Computed values

Al4P3As [R3m], +1% uniaxial strain along [11-20]; DFT (PBEsol); mean electron mass: 0.33 m_e
tetragonal ordered Sn0.1Si0.4Ge0.5 [I-4], -1.6% uniaxial strain parallel to [001]; r2SCAN meta-GGA; mean electron mass: 0.26 m_e
GeSb2STe3, two-dimensional structure, +3% in-plane uniaxial strain perpendicular to the shortest lattice vector, other dimensions fixed; GLLB-SC; mean electron mass: 0.15 m_e
hexagonal hafnium(IV) silicate [P-6m2], under biaxial strain of -4.5% in the (0001) plane, other dimensions fixed; DFT (PBEsol); mean electron mass: 0.68 m_e
h-BN [P63/mmc], at 1.5 GPa; DFT-LDA; mean electron mass: 0.45 m_e
rhombohedral ordered Si0.5Ge0.5 [R-3m], under biaxial strain of +1.5% in the (0001) plane, other dimensions fixed; DFT (PBEsol) (remark: doubtful: the gap is so narrow that the bands may be inverted); mean electron mass: 0.04 m_e
monoclinic Al6P4AsSb [Cm]; PBE+D4 (remark: doubtful); mean electron mass: 0.34 m_e
monoclinic Ga2Al2Sb3As [C2]; PBE+D3; mean electron mass: 0.03 m_e
α-germanium(II) sulfide, +2% strain along [001], no Poisson relaxation; GLLB-SC (remark: doubtful); mean electron mass: 0.30 m_e
cubic perovskite lanthanum aluminium oxide; DFT (PBE); mean electron mass: 0.58 m_e
trigonal In4TeSe2S [P3m1]; PBE+D3(BJ) (remark: doubtful: the gap is so narrow that the bands may be inverted); mean electron mass: 0.06 m_e
hexagonal tungsten sulfide selenide [P-6m2], +2.4% equibiaxial strain in (0001); GFN1-xTB (tight binding) (remark: doubtful: the result may have an error that comes from the set-up or the analysis); mean electron mass: 0.64 m_e